DFT results

Crystal, Space group, Case, Theory, Remark, Result
beta-Ga2O3, C2/m, "Zr on Ga's site, octahedral Ga site, charge +1, no free-carrier scattering, 1e20 defects/cm³, averaged over directions", PBEsol (partly with r²SCAN force constants) + T-matrix and Boltzmann transport, the same calculation in r2SCAN missed its lab check on dopants that give free carriers; the defect's scattering is probably a little low, lattice thermal conductivity at 300 K with defect scattering from force-constant changes only 14.9 W m-1 K-1
4H-silicon carbide, -, "Nb(Si), 4H polytype, quasi-cubic (k) Si site, charge +1, no free-carrier scattering, averaged over directions", PBEsol (partly with r²SCAN force constants) + T-matrix and Boltzmann transport, "the same calculation in r2SCAN missed its lab check on dopants that give free carriers; the defect's scattering is probably a little low; from a small supercell, whose images affect the defect strongly", "lattice thermal conductivity at 300 K for a defect concentration of 1 × 10¹⁷ cm⁻³ 421 W m-1 K-1; κ_lat(300 K) at a defect concentration of 1×10¹⁸ cm⁻³ 392 W m-1 K-1; lattice heat conductivity for 1 × 10¹⁹ defects per cubic centimeter at 300 K 298 W m-1 K-1; lattice thermal conductivity κ_L (300 K, 1e20 defects/cm³) 159 W m-1 K-1"
rhombohedral indium gallium zinc oxide, "R3m, #160", "Al(Zn), ordered model, charge +1, no free-carrier scattering, 1e20 defects/cm³, averaged over directions", r²SCAN + T-matrix and Boltzmann transport, "this method missed its lab check on dopants that give free carriers; the defect's scattering is probably a little low; the real, disordered material conducts heat much less well", lattice thermal conductivity at 300 K with defect scattering from force-constant changes only 23.1 W m-1 K-1
ZB indium phosphide, -, "vacancy on the P sublattice, charge +3, no free-carrier scattering", r²SCAN + T-matrix and Boltzmann transport, this method missed its lab check on dopants that give free carriers; the defect's scattering is probably a little low; a lower structure may have been missed; this charge state may not be the stable one, "lattice thermal conductivity at 300 K for a defect concentration of 1 × 10¹⁷ cm⁻³ 62.7 W m-1 K-1; κ_lat(300 K) at a defect concentration of 1×10¹⁸ cm⁻³ 54.0 W m-1 K-1; lattice heat conductivity for 1 × 10¹⁹ defects per cubic centimeter at 300 K 33.7 W m-1 K-1; lattice thermal conductivity κ_L (300 K, 1e20 defects/cm³) 15.6 W m-1 K-1; phonon thermal conductivity at 300 K and a defect density of 1 × 10²¹ cm⁻³ 5.53 W m-1 K-1"